## Cu (Fm-3m), cleavage through a sheet of Ga on Cu sites in the (100) plane, 3.92 Ga per nm² or 1 per 4 primitive cells of the plane, neutral cell, cut between atomic planes 1.79 Å apart
PBEsol on rescaled r2SCAN geometries results
remark: the same calculation in r2SCAN missed its lab check
segregation energy per Ga atom from the bulk to the relaxed fracture surface (negative for an embrittler): -0.44 eV
change in relaxed work of separation ΔW_sep/W_sep,0 relative to the pure crystal: -7.6 %

## bixbyite In2O3 (No. 206), substitutional iridium impurity at the indium site, charge +2, spin 1, on the In site with 6 O at a mean 2.18 Å, about Ci symmetry, nucleus: In with 6 O at 2.10 to 2.37 Å, 3.37 Å from the atom with the most spin, mean of 2 alike
HSE06 results
remark: the isotropic part lacks core polarization
principal ¹¹⁵In hyperfine coupling constant of smallest magnitude: 33.7 MHz
¹¹⁵In A-tensor principal component (middle in magnitude): 35.1 MHz
principal ¹¹⁵In hyperfine coupling constant of largest magnitude: 46.5 MHz

## monoclinic ZrO2, substitutional germanium impurity at the zirconium site adjacent to a substitutional gallium impurity at the zirconium site, charge 0, spin 1/2, about C1 symmetry, nucleus: Zr with 7 O at 2.07 to 2.24 Å, 3.89 Å from the atom with the most spin
r2SCAN on HSE06 geometries results
remark: a lower, rearranged state exists; the isotropic part lacks core polarization; in a test radical the isotropic part was over 25% off the all-electron value
axial hyperfine parameter b of ⁹¹Zr (defined by A∥ = a + 2b): -1.20 MHz

## alpha-Al2O3, substitutional tantalum impurity at the aluminum site, charge -3, spin 1/2, about C1 symmetry, nucleus: Al with 4 O at 1.80 to 2.12 Å, 2.67 Å from the atom with the most spin
HSE06 results
remark: this charge is never the stable one
²⁷Al nuclear quadrupole coupling constant (NQCC): 9.13 MHz
asymmetry of the EFG tensor: 0.72
net spin within the atom's Voronoi cell: 0.042 electrons
atomic s spin population ρs (PAW sphere): 0.002 electrons
p-orbital spin population in the atom's PAW sphere: 0.007 electrons
d contribution to the site's PAW-sphere spin magnetisation: 0.005 electrons